Simulation summary

We ran DFT-PBEsol on the band of the rock of CH3 bonded to C (mixed with the C-O stretch of O bonded to C and Hf; the 2nd highest in wavenumber of 5 such; 2 modes per cell) at the reacting site after the step O-H* + Hf(OiPr)4 → O-Hf(OiPr)3* + iPrOH on alpha-cristobalite SiO2 (101) surface carrying 4.9 × 10¹⁴ single silanols/cm² (cell covering 1.6 square nanometres) (remark: not checked against measurements; another conformer than in r2SCAN+rVV10; the product may have lower forms; rough, from few k-points) and found that its IR band intensity per simulation cell (sum over both field directions parallel to the surface) is 240 km/mol.